DFT results

CaYTe₂ (P6₃/mmc, no. 194)
functional: r2SCAN+rVV10
first-step mass loss due to Te release: 11.1 %